Within r2SCAN ΔSCF on r2SCAN+rVV10 geometries, a surface O atom (bonded to 5 Al; 2.2 Å below the adsorbate-free surface's top heavy atom; one of 2 alike) beside the adsorbed product of the step SiH3* → SiH2* + H* (earlier: SiH3(NiPr2) dissociates at its bond to NiPr2) on bare, unpassivated (0001) surface of the α polymorph of Al2O3 (at a coverage of 0.73/nm²) (remark: its lab check passed, but had no case like this; the product may have lower forms) is found to have a binding energy E_b of the oxygen 1s level with respect to the vacuum level of the surface without adsorbates (calibrated to one measured line) of 535.63 eV, a binding energy offset of the oxygen 1s photoemission peak from the substrate's own peak of 0.29 eV, an O 1s core-level shift excluding final-state screening, relative to the same line of the substrate of 0.34 eV and a final-state contribution to the O 1s core-level shift relative to the substrate peak of -0.05 eV.
Within r2SCAN with HSE06 band edges, the point defect Co_Hf in polar orthorhombic HfO2 (Pca21) (remark: such peaks were too low in GaN; this method missed its lab check on levels) is found to have an E_em (radiative e⁻ capture, initial charge -1) of 2.70 eV.
Within HSE06 ΔSCF on r2SCAN geometries, an O atom (neighbours Ga at 1.82 Å (which has 3 O), Ga at 1.88 Å (4 O), Zn at 2.05 Å (4 O); 2.54 Å from the defect) at an O vacancy holding one H (charge +1; as H on metal; the missing O was bonded to 1 Ga and 3 Zn; nearest metals Ga at 1.8 Å, Zn at 2.1 Å, Zn at 2.6 Å, Zn at 2.8 Å and Ga at 3.2 Å) in amorphous Ga-Zn-O with Ga:Zn = 1:5 (remark: not checked against measurements; a learned potential made the glass; without the cell's charged background, about 0.2 eV higher per unit of positive charge) is found to have an O 1s core-level binding energy shift relative to the O average in the defect-free film of 0.62 eV.
The reaction Zr* + 4 F* + 3 CH3OH(g) → ZrF(OCH3)3(g) + 3 HF(g) at the added Zr atom (originally bonded to 6 F) on β-ZrF4(100) with one added ZrF4 unit (1.54 nm² cell) was studied in ωB97M-V//r2SCAN+rVV10 (remark: r2SCAN+rVV10 missed its lab check on which materials etch), where its energy of the overall reaction per atom removed equals 3.33 eV.
Within r²SCAN, a Ga atom (bonded to 4 O; 3.33 Å from the defect) at an O vacancy holding one H (charge +1; as H on metal; the missing O was bonded to 1 In, 2 Ga and 1 Zn; nearest metals Ga at 1.8 Å, Zn at 2.1 Å, Ga at 2.3 Å, In at 2.4 Å and Ga at 3.5 Å) in a-In–Ga–Zn–O with cation ratio In:Ga:Zn = 1:4:1 (remark: such values missed their lab check; a learned potential made the glass) is found to have a NQCC C_Q for Ga-71 of 14.3 MHz and an EFG tensor asymmetry of 0.18.
Tc on Ga's site in β-Ga2O3 (charge +3, spin 1/2, on the Ga site with 4 O at a mean 1.84 Å, about Cs symmetry, nucleus: Tc with 4 O at 1.73 to 1.76 Å, part of the defect and with the most spin) was studied in r2SCAN on HSE06 geometries (remark: transition-metal guests' couplings missed their lab check; the orbital term is left out, and may be large), where its ⁹⁹Tc Fermi-contact hyperfine constant equals -144 MHz and its technetium-99 anisotropic hyperfine coupling b (A∥ = a + 2b) equals 102 MHz.
Within rev-vdW-DF2 on r2SCAN+rVV10 geometries, the reaction Si-H + NH3 → Si-NH2 + H2 of one molecule with one Si-H bond in a-Si:H with 10 at.% H (H12Si108 model) (one 1.51 Å bond taken for a low-energy product, attacked Si (1 H and 3 Si neighbours) and leaving H (1 Si neighbours)) (remark: the same calculation in r2SCAN+rVV10 missed its lab check on reaction energies; a learned potential made the glass; some cells of the glass have a lower form) is found to have a ΔE_r (free gas + empty glass → reacted glass + free gaseous byproduct, < 0 if favorable) of -0.49 eV.
The band of the torsion of OH bonded to Si (one mode per cell) at the reacting site after the step Hf-O-H* + SiMe3(NMe2) → Hf-O-SiMe3* + HNMe2 (earlier: HfCl4 binds at O-H and loses Cl as HCl, then H2O replaces the grafted group's Cl with OH, releasing HCl (three times)) on (101)-oriented alpha-cristobalite SiO2 with 4.9 Q3 Si-OH surface sites per nm² (cell area 1.6 nm²) was studied in GGA-PBEsol (remark: not checked against measurements; another conformer than in r2SCAN+rVV10; a dipole slope is far from the other methods'; the product may have lower forms; rough, from few k-points), where its per-cell infrared absorption intensity summed over x and y in the surface plane equals 150 km/mol.
the reaction Ti(N(CH3)2)4* → Ti(N(CH3)2)3* + N(CH3)2* on Si-terminated C54-TiSi2(111) precovered with 8.8 Si per nm² (1.82 nm² cell) was studied in rev-vdW-DF2 (remark: this method missed its lab check on clean surfaces' barriers; the barrier may be far too high, as the path may not begin at the reactant's lowest pose; the search may have missed a lower arrangement of the layer; the clean surface was searched harder than the layer; it binds differently on the clean surface; the clean surface's cell may differ in width), where its ΔE_TS relative to the clean surface (gas-phase reference for both) equals 0.41 eV.
a short-circuited metal-ferroelectric-metal stack of orthorhombic Pca2_1 Hf0.5Zr0.5O2(001) with NiO2-terminated LaNiO3(001) on both sides (8 cation planes thick, ordered alloy, cubic perovskite LaNiO3 strained to fit the film, abrupt single-domain model, polarization counted from cubic fluorite) was studied in PBEsol on r2SCAN+rVV10 geometries (remark: not checked against measurements; the electrode is strained by up to 6.2%; an electrode reconstructed; a band edge is near the Fermi level in r2SCAN+rVV10, so carriers may spill into the film), where its through-thickness electric field in the film (positive along P, negative against it) equals -0.1 MV/cm.
Within r²SCAN, Al3Sc (Pm-3m) (L12 structure, in shear on (001) along [110], other stresses relaxed) (remark: past the first instability in r2SCAN) is found to have a shear force per unit deformed area at 24.5% shear strain of 12.6 GPa, a shear force per unit deformed area at 28% shear strain of 12.9 GPa, a shear force per unit deformed area at 31.5% shear strain of 12.6 GPa and a shear force per unit deformed area at 35% shear strain of 11.7 GPa.
Within LAK on r2SCAN geometries, InAlP2, P-4m2 phase, with 1.56% of P replaced by Se (3.4 × 10^20 cm^-3) (neutral dopants arranged periodically in an ordered alloy, fixed undoped r2SCAN cell, without spin-orbit interaction) (remark: the same calculation in HSE06 missed its lab check) is found to have an optical effective mass of the undoped host in the rigid-band approximation at the same electron concentration of 0.452 m_0 and a ħω_p (unscreened, undoped host in the RBA, equal electron density) of 1.02 eV.